First-principles data

Hf₄PtZn (Cmmm, #65) by PBEsol → volume 19.0 Å³/atom
MnRhTe (F-43m, #216) by MACE-MPA-0 (machine-learned potential) → volume 19.4 Å³/atom
Ir₄Pt₂NiRhAl₄ (I4mm, #107) by vdW-DF3-opt1 → volume 13.7 Å³/atom
InAl₄N₃As₂ (R3m, #160) by HSE06 → volume 15.8 Å³/atom